Simulation summary

## V10Ge7 (space group P-31m), Al dopant on a Ge site (Al_Ge) (6-fold site), 14.3% Al-doped
LDA results
DOS near EF (about ±0.4 eV): 0.811 states/eV per atom

## Ba4NiSbO8 (space group P2/m), Sr dopant on a Ba site (Sr_Ba) (site 2 of 2), sublattice concentration 1/8
CAM-B3LYP results
calculated HOMO-LUMO energy gap ΔEHL: 4.532 eV
total spin moment per cell: 2 Bohr magnetons
largest on-site spin moment: 1.047 Bohr magnetons

## Y3PtZn3Si2 (space group P-62m), (10-10) slab, 5.9 Å thick
PET-OMAD-S (machine-learned potential) results
surface energy: 1.51 J/m²

## Ta2CrSe6 (space group C2/m), two-dimensional structure, layer count 2
HSE06 results
magnetization M: 0.28 μB/atom

## La2Pd4As3P (space group P-4m2)
r2SCAN results
DOS near EF (about ±0.4 eV): 0.356 states/eV per atom

## CsCr5Se8 (space group C2/m), neutral Cr-site vacancy (V_Cr) (site 3 of 3), relative to the pure elements, supercell of 28 atoms
PBEsol results
remark: doubtful: it relaxed to a cell whose proportions differ from the given one's by over 8%
ΔEf: 1.77 eV

## KCeSe4 (space group P4/nbm), (100) slab, 9.4 Å thick
r2SCAN results
VBM depth below vacuum: 3.95 eV

## Nb2Cr (space group I4/mmm), neutral Nb on the Cr site (Nb_Cr), periodic cell with 27 atoms
r2SCAN results
average outward relaxation of the first-neighbor shell around the defect: 0.055 Å
maximum host-atom displacement: 0.055 Å

## ZrPd2Cu (space group Pmmn), Ta dopant on a Zr site (Ta_Zr), sublattice concentration 1/8
PBEsol results
substitutional energy: 1.05 eV

## WAl5 (space group P6322), Pb substituting for Al (site 1 of 3), 1 in 40
HSE12s results
DOS near EF (about ±0.4 eV): 0.169 states/eV per atom

## Sc2SbSe (space group P-6m2), (11-20) slab, 5.9 Å thick
mBEEF results
remark: doubtful: it includes the strain energy of another functional's geometry
surface energy: 0.97 J/m²

## L12 Mn3Sb (space group Pm-3m), (111) surface, 6.5 Å film
PBEsol results
work function: 4.29 eV

## Zn2SnGeN4 (space group Pmn21)
AM05 results
remark: doubtful: it includes the strain energy of another functional's geometry
formation energy per atom: -0.22 eV per atom

## GaGeSb (space group R-3m), neutral interstitial H (H_i), periodic cell with 24 atoms
r²SCAN+SOC results
DOS near EF (about ±0.4 eV): 0.168 states/eV per atom

## Nb2MoSe2Te4 (space group P3m1), P dopant on a Se site (P_Se) (site 2 of 2), 12.5% P-doped
r²SCAN+rVV10 results
remark: doubtful: the cells may differ in a second way, such as a distortion that only some of them made, so their differences needn't come from the stated change
DOS near EF (about ±0.4 eV): 0.587 states/eV per atom

## AuSn (space group P4/mmm)
WC results
DOS near EF (about ±0.2 eV): 0.440 states/eV per atom
⟨vF⟩: 11.77 10⁵ m/s

## Ga2SiS (space group I-42d), (110) surface, 11.7 Å film
PBEsol+D3(BJ) results
remark: doubtful: it includes the strain energy of another functional's geometry
surface energy: 0.93 J/m²

## NbS2 (space group P42/mnm)
PBEsol results
DOS near EF (about ±0.4 eV): 0.542 states/eV per atom

## Zr6CoSn2 (space group P-62m), neutral Zr-on-Sn antisite, 27-atom cell, from the pure elements
LDA results
remark: doubtful: it includes the strain energy of another functional's geometry
ΔEf: 1.69 eV

## Nb3W3Mo2 (space group Immm)
optPBE-vdW results
remark: doubtful: it includes the strain energy of another functional's geometry
formation energy per atom: -0.09 eV per atom

## Hg2Zn2S3Te (space group Pm), Br dopant on a S site (Br_S) (site 3 of 6), sublattice concentration 1/12
r2SCAN results
calculated HOMO-LUMO energy gap ΔEHL: 0.000 eV

## SrNbIr (space group P4/nmm), (100) surface, 4.5 Å film
PBEsol results
surface energy: 1.32 J/m²

## Na2Pb2S3 (space group C2/m)
PBEsol results
hole effective mass (harmonic mean over directions): 0.403 mₑ
Hill-averaged shear modulus GH: 13.89 GPa
isotropic Young's modulus in the Voigt–Reuss–Hill (VRH) scheme: 35.12 GPa
Poisson's ratio νH in the Hill approximation: 0.265
longitudinal wave velocity of the polycrystalline aggregate: 3.047 km/s
polycrystalline shear wave velocity: 1.724 km/s

## Al8AsP3Sb4 (space group R-3m)
PET-MAD-S 1.6 (machine-learned potential) results
Hill-averaged shear modulus GH: 36.59 GPa
isotropic Young's modulus in the Voigt–Reuss–Hill (VRH) scheme: 94.89 GPa
stiffness matrix element C11: 123.8 GPa
stiffness matrix element C12: 57.43 GPa
stiffness matrix element C13: 51.86 GPa
stiffness matrix element C33: 130.6 GPa